Simulation summary

formula & symmetry & theory & density of states within about 0.2 eV of the Fermi level [states/eV per atom] & shear modulus (Hill average) [GPa] & Young's modulus (Hill average) [GPa] & elastic constant C11 [GPa] & elastic constant C12 [GPa] & elastic constant C13 [GPa] \\
\hline
Pb$_5$Sb$_2$OTe & P4/mmm, no. 123 & N12 & 0.179 & 20.15 & 52.91 & 88.89 & 29.92 & 19.92 \\